[HSE06] theta-Al2Cu (space group I4/mcm), Ti substituting for Cu, 25% Ti: density of states within about 0.4 eV of the Fermi level = 0.330 states/eV per atom
[BLYP] Au3Cu3Ga (space group No. 176): density of states within about 0.4 eV of the Fermi level = 0.279 states/eV per atom
[optB88-vdW+U] NiCu3 (space group No. 12), neutral Cu vacancy (VCu) (site 2 of 3), 32-atom supercell: density of states within about 0.4 eV of the Fermi level = 0.290 states/eV per atom
[revTPSS] NbMoAs4 (space group No. 10): density of states within about 0.4 eV of the Fermi level = 0.367 states/eV per atom
[LDA] 1T-TiTe2 (space group P-3m1), Bi substituting for Ti, 1 in 9: density of states within about 0.4 eV of the Fermi level = 0.532 states/eV per atom
[r2SCAN] ordered Sn0.4Ge0.2Si0.4 (space group No. 2), Pb incorporated on the Sn sublattice (PbSn) (next to 1 Ge, 2 Si and 1 Sn), sublattice concentration 1/12: density of states within about 0.4 eV of the Fermi level = 0.071 states/eV per atom
[r2SCAN] BaMnPF (space group No. 129), neutral F vacancy (VF), 32-atom supercell: density of states within about 0.4 eV of the Fermi level = 0.305 states/eV per atom, net spin moment of the cell = 38.1 μB, largest spin moment on one atom = 4.278 μB
[PBEsol] Mn2AuN (space group R-3m): density of states within about 0.4 eV of the Fermi level = 0.601 states/eV per atom, spin polarisation near the Fermi level = -38.75 %, largest spin moment on one atom = 2.098 μB
[OFR2] Ta5TiC5Si (space group No. 8): density of states within about 0.4 eV of the Fermi level = 0.334 states/eV per atom
[HSE06] TaPt4 (space group No. 12), neutral Ta vacancy (VTa), 30-atom supercell: density of states within about 0.4 eV of the Fermi level = 0.712 states/eV per atom
[SOGGA] Y3Zn2Al7 (space group No. 166) (remark: doubtful): density of states within about 0.4 eV of the Fermi level = 0.350 states/eV per atom
[HSE06] Zr2TiC2 (space group C2/m), neutral Zr vacancy (5-fold site), 30-atom cell: density of states within about 0.4 eV of the Fermi level = 0.397 states/eV per atom